Relaxed structures from a DFT study of the gas-phase ligand exchange SiF3CH2CH3 + Zn(C2H5)2 → SiF2(CH2CH3)2 + Zn(C2H5)F

They can include metastable forms and fragments. Learned potentials proposed many of the starting structures.

The products' complex (6 C, 3 F, 15 H, 1 Si and 1 Zn atoms, singlet), relaxed in ωB97X-D3(BJ):
26
pbc="F F F"
C -2.349 0.615 -0.6
H -2.425 0.179 -1.608
H -2.156 -0.219 0.095
H -3.333 1.034 -0.34
C -1.246 1.682 -0.525
H -1.483 2.525 -1.197
H -1.169 2.096 0.493
Si 0.421 1.048 -1.006
F 0.415 0.763 -2.587
F 0.389 0.919 2.041
F 0.603 -0.457 -0.393
Zn 0.022 -0.824 1.884
C -0.459 -2.698 1.977
H 0.481 -3.276 1.952
H -0.916 -2.909 2.958
C -1.387 -3.153 0.841
H -1.586 -4.238 0.887
H -0.955 -2.942 -0.151
H -2.365 -2.646 0.882
C 1.902 2.061 -0.589
H 1.883 2.23 0.5
H 1.775 3.05 -1.066
C 3.225 1.417 -1.028
H 3.376 0.443 -0.536
H 3.25 1.245 -2.115
H 4.086 2.054 -0.77
